Calculated properties

formula  space group  system  functional  d_min(B-Al) [Å]  distance from B to the nearest ideal Pt lattice site (vacant) [Å]
PtAl2  Fm-3m  B trapped at a vacancy of Pt, B next to 8 Al  DFT-r2SCAN  2.42  0.00